First-principles data

1. VTa2NbC4 [I-4m2], neutral C vacancy (next to 1 Nb, 3 Ta and 2 V), 32-atom cell: r²SCAN+SOC density of states within about 0.4 eV of the Fermi level 0.425 states/eV per atom
2. monoclinic KSmPdO3 [C2/m, No. 12], (100)-oriented surface, 6.3 Å film: MACE-MPA-0+D3(BJ) (machine-learned potential) surface energy 0.86 J/m2
3. tetragonal RuGeSi [P4/nmm, No. 129]: HSE06 calculated band gap 0.00 eV
4. monoclinic ordered InGa0.5Al0.5Se3 [C2/c, No. 15], (110)-oriented surface, 8.7 Å film: HSE06 ionization potential 6.44 eV
5. hexagonal MoTe2 [P-6m2, No. 187], neutral Mo antisite on the Te site (site 2 of 4), 48-atom cell: HSE06 (remark: doubtful) net spin moment of the cell 0.500 μB, largest spin moment on one atom 0.618 μB
6. orthorhombic LuB2C [Pbam, No. 55], C-site S, 1 in 8: r²SCAN density of states within about 0.4 eV of the Fermi level 0.186 states/eV per atom
7. Sr2Zn3Al5 [P-4m2], neutral Al-on-Zn antisite (4-fold site), 30-atom cell, from the pure elements: r²SCAN formation energy -0.25 eV
8. hexagonal NbAu2 [P6/mmm, No. 191], (11-20)-oriented surface, 9.2 Å film: HISS calculated band gap 0.00 eV